Simulation summary

isolated C⁰–Te⁰ atom pair, Te → C (at rest), vs. E_lab, classical scattering on the repulsive part of V(r), lowest state found | scalar-relativistic r²SCAN (remark: not checked against measurements) | nuclear stopping cross section (at 1162 eV) 545 eV Å² | nuclear stopping cross section (at 3487 eV) 917 eV Å² | nuclear stopping cross section (at 11624 eV) 1450 eV Å² | nuclear stopping cross section (at 34871 eV) 1870 eV Å²
H3PO4-assisted aqueous Si–N bond hydrolysis at Si(NH2)2-NH in the cyclic silicon nitride cluster model Si(NH2)2NH(SiH2NH)2, 1 M etchant, 3 more waters treated explicitly, associative channel | ωB97M-V/SMD//B3LYP-D4 (remark: this method missed its lab check; in ωB97M-V/SMD it lies below a neighboring minimum, so is no barrier from that side) | Gibbs energy of the second transition state relative to the separated reactants (2 H transfers, 25 °C) 6.1 kJ/mol
wurtzite AlN (P63mc), N self-interstitial complexed with the N self-interstitial, minimum-energy configuration at every charge state | HSE (remark: not checked against measurements) | relaxation volume (charge 0) 17.9 Å³ | slope of the formation energy with tensile biaxial strain in the (001) plane (charge 0) -331 meV/% | slope of the formation energy with tensile strain under uniaxial stress along [100] (charge 0, minimum over orientations) -167 meV/% | slope of the formation energy with tensile strain under uniaxial stress along [100] (charge 0, maximum over orientations) -18 meV/%
bare β-Si3N4(0001), etch step CH3F(g) → CH3 (on 1 N) + F (on 1 Si) (CH3F breaking its C-F bond), 1.50 nm² cell | r²SCAN+rVV10 (remark: the surface is metastable, as it has a lower form) | change in the cell's outward dipole (with the products adsorbed, from the surface before the step) 0.15 e Å
a-InGaZnO (In:Ga:Zn = 10:1:1), O atom (bonded to 3 In; to 4 In without the defect; 1.88 Å from the defect) at interstitial H (charge -1; as a hydroxyl; nearest metals In at 2.4 Å, In at 2.5 Å, In at 2.6 Å, In at 2.9 Å and In at 3.1 Å) | r²SCAN (remark: not checked against measurements; a learned potential made the glass; it may ionize in a larger cell; metals trap two of the electrons, and in HSE06 such forms are almost never as stable as charge +1; without the cell's charged background, about 0.2 eV higher per unit of positive charge; with the core hole its sign may differ) | initial-state O 1s binding-energy shift (relative to its element's mean in the defect-free film) -0.42 eV | initial-state O 1s binding-energy shift (relative to the same atom without the defect) -0.41 eV
Mo (Im-3m), jump of one solute Ti atom into a neighboring Mo vacancy, 2.73 Å jump with fractional vector 0.5, 0.5, 0.5 | RPBE + a wind-force scattering model (remark: the same calculation in r2SCAN missed its lab check; its sign is often wrong in transition metals) | electron-wind coefficient K, the wind's effective charge times the resistivity (negative if pushed along the electron flow) (current along the jump) 66 μΩ cm
Hf* on Hf/N-terminated HfN(100), slab cell with a surface area of 1.03 nm² | r²SCAN+rVV10//rev-vdW-DF2 (remark: not checked against measurements; lies above a mixture of thinner and denser layers in rev-vdW-DF2; the program warned about an electronic state; may be too high, as it was run without spin) | mean formation energy per adsorbate (1.9 per nm², against Hf(s)) 1.58 eV | mean formation energy per adsorbate (3.9 per nm², against Hf(s)) 0.96 eV | mean formation energy per adsorbate (5.8 per nm², against Hf(s)) 0.65 eV | mean formation energy per adsorbate (6.8 per nm², against Hf(s)) 0.54 eV | mean formation energy per adsorbate (7.8 per nm², against Hf(s)) 0.34 eV
bare Cu(111), intact adsorbed CF3, coverage 1.14 per nm² | r²SCAN on r²SCAN+rVV10 geometries | work function with the adsorbate 5.45 eV
one Cu atom on a free-standing 1H-MoTe2 monolayer with a top-bottom Te vacancy pair at the closest possible separation | rev-vdW-DF2 on r²SCAN+rVV10 geometries (remark: the same calculation in r2SCAN+rVV10 missed its lab check) | binding energy (at its deepest site, against the free atom, positive if bound) 2.71 eV | energy relative to the free atom (at the transition state for passing through) -1.82 eV | energy relative to an adatom on the pristine sheet (at its deepest site) -1.41 eV | energy relative to an adatom on the pristine sheet (at the transition state for passing through) -0.52 eV
amorphous SiO2 surface with 4.1 OH groups per nm² after tetrakis(dimethylamido)molybdenum reacts with O-H* to form O-Mo(NMe2)3* and release dimethylamine, H2 adsorbed, 1.45 nm² surface unit cell, gas-phase pressure of 10 Pa | transition-state theory on optB88-vdW//r²SCAN+rVV10 (remark: not checked against measurements; one patch of a glass that a learned potential made; the adsorbed molecule has a nearly broken bond; the slab has a lower form) | log10 of the equilibrium fractional coverage by the intact molecule, ignoring reactions (250 °C) -10.8
a-InGaZnO (In:Ga:Zn = 4:2:3), O atom (bonded to 1 In, 1 Ga and 1 Zn; 3.17 Å from the defect) at interstitial H (charge +1; as a hydroxyl; nearest metals Zn at 2.5 Å, Zn at 2.7 Å, Zn at 2.8 Å, In at 2.9 Å and Ga at 3.6 Å) | LAK on r²SCAN geometries (remark: such values missed their lab check; a learned potential made the glass) | quadrupole coupling C_Q of ¹⁷O 3.98 MHz
gas-phase reaction Ru(tmm)(CO)2 + HOSiH2OSiH2OH → RuH(OSiH2OSiH2OH)(tmm)(CO)2, second reactant: a molecular model of a pair of neighbouring silanols; surface modeled: silica; tmm: trimethylenemethane | r²SCAN-D4//ωB97X-D3(BJ) (remark: not checked against measurements; the saddle lies below the product; a proton relay through the neighboring OH wasn't searched, and can be far lower) | activation enthalpy at 298 K (from separated reactants, singlet path) 51.9 kJ/mol